Within optB88-vdW, TiSiC2 in #156 ((0001) in-plane biaxial strain of +3%) is found to have a theoretical band-gap energy of 1.26 eV.
TaNb3P4 in Pm (-0.5% uniaxial strain along [001]) was studied in GGA-PBE, where its N(E) within ~0.2 eV of EF equals 0.695 states/eV per atom, its strain energy equals 0.259 meV/atom and its stress along the uniaxial loading direction (positive for tension) equals -1.014 GPa.
Na2MnCl4 in #55 (uniaxially strained by -3% along [001]) was studied in GGA-PBE, where its magnetic moment equals 0.71 Bohr magnetons per atom.
Ba3ZrSn2O9 in #65 was studied in rigid-ion Morse (force field), where its V/N equals 14.3 Å³/atom.
SiZr2TiO8 in #25 was studied in AM05 (remark: doubtful: it includes the strain energy of another functional's geometry), where its formation energy from the elements equals -2.85 eV atom⁻¹.
InAlPAs in P3m1 was studied in GGA-PBEsol, where its length of lattice vector a equals 4.064 Å, its cell length c equals 6.726 Å, its mass density equals 4.274 g/cc and its mean distance to the closest neighbouring atom equals 2.473 Å.
Within GGA-PBEsol, NiSi in #216 is found to have a theoretical band-gap energy of 0.00 eV. Measurements on NiSi (Pnma) find a band gap of 0 eV (metallic, no gap).
ordered AgCl0.25I0.75 in #156 was studied in PET-MAD-S 1.6+D3(BJ) (machine-learned potential) (remark: without LO-TO splitting), where its highest Γ-point phonon frequency equals 196 cm^-1.
ordered In0.8Ga0.2P in #160 was studied in PET-MAD-S 1.6 (machine-learned potential), where its isotropic shear modulus μ (Hill approximation) equals 32.94 GPa, its VRH Young's modulus equals 84.83 GPa, its second-order elastic constant C11 equals 116.1 GPa, its second-order elastic constant C12 equals 44.55 GPa, its second-order elastic constant C13 equals 36.63 GPa and its second-order elastic constant C33 equals 131.7 GPa.
Within GGA-PBE, VTi2NiSi4 in #6 is found to have a mass density of 4.734 g/cc, a mean distance to the closest neighbouring atom of 2.405 Å, a length of lattice vector a of 4.851 Å, a unit cell dimension b of 3.763 Å, a cell length c of 6.191 Å and an interaxial angle β in the conventional cell of 99.58 degrees.
CdMn2SnO6 in #146 was studied in GGA-PBE, where its V/N equals 11.8 Å³/atom.
Within GGA-PBE, ordered Ge0.5Si0.5O2 in #4 (uniaxially strained by +2% along [100]) (remark: doubtful) is found to have a hole effective mass (harmonic mean over directions) of 2.857 mₑ.
Within PET-OMat-S (machine-learned potential), TlGaSeTe in #69 (+2% [100] uniaxial strain, lateral dimensions fixed) is found to have a strain energy of 2.531 meV/atom and a stress along the uniaxial loading direction (positive for tension) of 1.330 GPa.
Within GGA-PBE, NiIn3 in #194 (remark: doubtful: it includes the strain energy of another functional's geometry) is found to have a formation energy from the elements of 0.13 eV atom⁻¹.
Within r²SCAN, minrecordite (CaZnC2O6) is found to have a V/N of 10.8 Å³/atom.
ordered Hf0.4Zr0.2Ti0.4N in #139 was studied in LDA, where its N(E) within ~0.2 eV of EF equals 0.387 states/eV per atom.
ordered Ga0.5Al0.5P in #8 (Cm-type order, 44% pairs of dissimilar atoms) was studied in AM05 (remark: doubtful: it includes the strain energy of another functional's geometry), where its formation energy from the elements equals -0.47 eV atom⁻¹.
B2Te5 in #87 was studied in rev-vdW-DF2, where its K0 equals 29 GPa.
MgCoO2 in Pmc21 was studied in PET-OMat-S (machine-learned potential) (remark: not the ground state), where its K0 equals 121 GPa.
TiNbSi2 in #47 was studied in LDA, where its V/N equals 14.6 Å³/atom.
Within GGA-PBE, scheelite-type NaO4I in I41/a (at 3 GPa) is found to have a lowest optical-branch frequency at the BZ center (negative for an imaginary mode) of 93.14 cm^-1, an average electronic part of the relative permittivity of 3.380 and a long-wavelength index of refraction (isotropic average) of 1.839. In the lab, NaO4I (H0_4, tetragonal, I41/a) at ambient pressure shows a refractive index of 1.743 (at 589 nm, along c).
Within CHGNet 0.3.0 (machine-learned potential), TiBiFe2O6 in #146 is found to have an isotropic shear modulus μ (Hill approximation) of 34.31 GPa, a VRH Young's modulus of 93.30 GPa, a second-order elastic constant C11 of 186.9 GPa, a second-order elastic constant C12 of 108.5 GPa, a second-order elastic constant C13 of 78.66 GPa and a second-order elastic constant C33 of 126.5 GPa.
Within PET-OMAD-S+D3(BJ) (machine-learned potential), β-Si3N4 in P63/m (+0.75% uniaxial strain along [0001]) is found to have a strain energy of 0.883 meV/atom and a stress along the uniaxial loading direction (positive for tension) of 3.493 GPa.
Within revPBE, PtCu2 in P-3m1 (+1.5% biaxial strain in the (0001) plane) is found to have a N(E) within ~0.2 eV of EF of 0.398 states/eV per atom, a mean carrier speed at the Fermi energy of 7.677 10⁵ m/s, a strain energy of 5.565 meV/atom and a mean in-plane stress (negative in compression) of 4.112 GPa.
Na6CS in #187 was studied in PBE+D3(BJ), where its N(E) within ~0.2 eV of EF equals 0.224 states/eV per atom.
Within r²SCAN, ordered Ta0.4Nb0.6C in #71 is found to have a V/N of 11.2 Å³/atom.
SiO2 in P6222 (-3% biaxial strain in the (11-20) plane) was studied in GGA-PBEsol, where its strain energy equals 16.78 meV/atom and its mean in-plane stress (negative in compression) equals -6.042 GPa.
HfZrSe3Te in P3m1 (-0.5% biaxial strain in the (0001) plane) was studied in optB88-vdW, where its N(E) within ~0.2 eV of EF equals 0.180 states/eV per atom.
Cd3Mg4S4Se3 in #160 was studied in PET-OMat-S (machine-learned potential), where its V/N equals 26.0 Å³/atom.
Within MACE-MPA-0 (machine-learned potential), ZrCoGe2Si2 in #160 is found to have a V/N of 16.5 Å³/atom.
A sheet of NiSe (in-plane εxx = εyy = +1%) was studied in GGA-PBEsol, where its N(E) within ~0.2 eV of EF equals 1.230 states/eV per atom, its strain energy equals 0.460 meV/atom and its mean in-plane 2D stress (positive = tensile) equals 0.364 N/m.
Gd8O8S3Te in P4/mmm was studied in PBE+U, where its magnetic moment equals 0.00 Bohr magnetons per atom.